DFT results

With r²SCAN, we obtain for the (100) facet of tetragonal VW8 in I4/mmm, tetragonal (9.4 Å thin film) a work function of 4.19 eV.
Calculations on a neutral Fe antisite on the Nb site (Fe_Nb) in tetragonal barium iron niobate (Ba2FeNbO6) in P4/mmm, tetragonal (40 atoms per supercell) with PBEsol+DMFT (remark: not the ground state) yield a largest lasting moment of a d shell in the paramagnet of 4.688 μB and a largest instantaneous moment of a d shell of 4.718 μB.
With SevenNet-l3i5 (machine-learned potential), we obtain for the (10-10) facet of Ti2InN MAX phase (5.3 Å thin film) a surface energy of 1.54 J/m2.
Calculations on the (100) surface of YNi2SiP in I4mm (7.7 Å film) with WC yield a density of states within about 0.2 eV of the Fermi level of 0.631 states/eV per atom.
Calculations on the (101) facet of tetragonal ordered Mg0.8Zn0.2In in P4/mmm, tetragonal (6.3 Å thin film) with HISS yield a theoretical band gap of 0.00 eV.
With r²SCAN, we obtain for Zr substituting for Hf (12-fold site) in Hf6GeAs2 in P31m (1 in 18) a lattice constant a of 7.234 Å, a lattice constant c of 3.815 Å, a mean distance from the doped site to its 12 nearest neighbours of 3.023 Å and a change in volume per atom of 0.275 %.
Calculations on a neutral Al-on-Ir antisite in Ir2RhAl3 in P4/mmm (24-atom cell) with PBEsol yield a density of states within about 0.4 eV of the Fermi level of 0.346 states/eV per atom.
Calculations on Cr2Co5Ni in I4/mmm with r²SCAN (remark: doubtful) yield an energy of formation of 0.24 eV/atom.
With HSE06, we obtain for monoclinic ordered Mg0.2Cd0.2Zn0.6Te in Cm, monoclinic a shortest distance between two atoms of 2.661 Å.
Calculations on a neutral Sn antisite on the Ir site (Sn_Ir) (4-fold site) in tetragonal BaIr2GaSn in P4/nmm, tetragonal (30 atoms per supercell) with r²SCAN yield a mean outward shift of the defect site's first shell of neighbours of 0.193 Å and a largest shift of a host atom of 0.231 Å.
Calculations on a (10-10) surface slab of Li3YAs2 (around 11 Å in thickness, indices relative to the ordered structure's axes) with PBEsol yield a lattice constant a of 4.191 Å, a lattice constant b of 6.694 Å, a mean distance to the nearest neighbour of 2.569 Å and a height between the outermost atoms of 10.13 Å.
With HSE06, we obtain for the neutral Al vacancy (V_Al) (site 4 of 4) in monoclinic ordered Sc0.5Al0.5N in Pm, monoclinic (relative to the pure elements, supercell of 32 atoms) (remark: doubtful: it includes the strain energy of another functional's geometry) a defect formation energy of 8.88 eV.